Calculated properties

According to r2SCAN+rVV10, the reaction Si-N + HF → Si-F + H-N of one molecule with one Si-N bond in amorphous SiBCN containing 8 atomic percent hydrogen (modeled as Si28B24N54C8H10) (lowest obtained in a survey of bonds of the same type) (remark: barely checked against measurements; the glass is a bond-switching model; this glass's gap and easiest reactions may be those of defects; probably about 0.2 eV too low, to judge by coupled cluster on molecules; the molecule may have easier ways to react; the attacked bond doesn't fully break) has a barrier height ΔE‡ relative to the infinitely separated molecule and glass of -0.74 eV.
At the CCSD(T)//PBE0-D3(BJ) level, the gas-phase reaction CdBr2 → CdBr + Br shows an enthalpy of bond dissociation at 298 K of 331.1 kJ/mol.
At the r2SCAN+rVV10 level, AlEt3 adsorbed on bare C54-TiSi2(001) (0.64 intact molecules per nm²) (remark: the thin slab distorts; the surface is metastable, as it has a lower form) shows a surface deformation energy of 0.23 eV, an adsorbate deformation energy of 1.09 eV, an adsorbate-surface interaction energy E_int at the adsorbed geometry of -3.57 eV and an E_ads,nl (nonlocal dispersion part of the adsorption energy) of -0.66 eV.
According to DFT (PBEsol), the clean Ti-terminated TiN(111) surface with an adsorbed Co_5 cluster (most stable structure that is 3D or stands on the surface) (remark: the slab's magnetism may be an artefact) has a smallest Co-Co separation within the cluster of 2.25 Å, a shortest interatomic distance to Ti in the surface of 2.32 Å, a cluster charge by Bader (QTAIM) partitioning of -2.40 e, a net Hirshfeld spin moment of the cluster of 6.1 μ_B and a cluster–support adhesion energy, E_adh (gas-phase cluster fixed in the adsorbed geometry as reference, positive for binding) of 11.78 eV.
At the r2SCAN+rVV10 level, a C atom (in C4H12HfO4; bonded to 3 H and O; C-O 1.45 Å) of reacted Hf(OMe)4 (split into C3H9HfO3 (on O) and CH3O (on Si)) on non-crystalline SiO2 carrying 4.1 fluorine atoms per nm² of surface (adsorbate coverage of 0.69 per nm²) (remark: one small patch, and a learned potential made the glass; the surface is metastable, as it has a lower form; other products may be lower) shows a smallest bond length d(C–H) of 1.08 Å, a largest bond length d(C–H) of 1.09 Å and a perpendicular height above the outermost heavy atom of the adsorbate-free substrate of -1.3 Å.
According to rev-vdW-DF2, the reaction Ir(CH2CHCH2)(CH2CCH2)* → Ir(CH2CHCH2)* + CH2CCH2* on Ir(111) (remark: this method puts whole depositions too far uphill) has an energy change of the surface reaction, each species adsorbed on its own of 0.07 eV.
According to r2SCAN + defect scattering theory, a Pt-on-Co substitution in CoSi2 (cobalt disilicide) (Fm-3m) (remark: not checked against measurements) has a dρ_0/dc (c → 0) of 2.54 μΩ cm per at.%.
According to rev-vdW-DF2//r2SCAN+rVV10, the etch step *MoF4 + *F → MoF5(g) (the Mo is an adatom, and takes F from the terrace) on Mo(110) with 3.6 F per nm² on its terrace (1.12 nm² cell) (remark: not checked against measurements; its electronic state is in doubt; the open-shell product is less sure) has a ΔE_rxn including desorption of the products of 4.93 eV.
At the ωB97M-V//ωB97X-D3(BJ) level, the gas-phase ion-pair formation e⁻ + ZnCpEt → ZnCp⁻ + C2H5⁺ + e⁻ (remark: not checked against measurements) shows a reaction threshold energy from thermochemistry at 0 K of 9.01 eV.
According to ωB97M-V/SMD//B3LYP-D4 with no outer waters, the aqueous conversion of [Cu(C2H3N)(H2O)5]²⁺ (octahedral, doublet, ligand bound by 1 N) to [Cu(C2H3N)(H2O)4]²⁺ (square pyramidal, doublet, ligand bound by 1 N) (balanced by liquid water; ligand, in any protonation state: acetonitrile) (remark: not checked against measurements) has a standard free energy change ΔG° at 25 °C of 5.8 kJ/mol.
According to r2SCAN-D4/SMD//B3LYP-D4, the aqueous cleavage of the Si-N bond of Si(OSi(OH)3)(OH)2-NHSiH3 (a cluster model of nitride with silica on it) by HF (with 3 extra explicit water molecules and 1 M etchant, via an associative route) (remark: this method missed its lab check; the change with temperature is unreliable; ωB97M-V's Si-N barriers are far below those from measured etch rates) has a base-10 logarithm of the per-bond Eyring rate in s⁻¹ at 80 °C and an etchant concentration of 1 mol L⁻¹ of 6.9.
At the rev-vdW-DF2 level, Ru(EtCp)(dmpd) adsorbed on Ru(10-11) (dmpd: 2,4-dimethylpentadienyl) shows a nearest surface Ru distance from adsorbate C of 2.17 Å, a longest ruthenium-carbon bond length in the adsorbate of 2.43 Å, a d_max(C-C) within the adsorbate of 1.53 Å and an intra-adsorbate Ru–H bond length of 1.98 Å.